First-principles data

With revPBE, we obtain for a sheet of Mo$_{2}$SSe$_{3}$Te$_{4}$W$_{2}$ (remark: doubtful) an ionization energy of 5.37 eV. With PBE, we obtain for a rock-salt BrNa(110) slab (film thickness 4.3 Å) a surface energy σ of 0.21 J/m². Experiment gives BrNa (Fm-3m) a surface energy of 0.178 J/m² ((001) face, extrapolated to 0 K, cleavage or contact angle).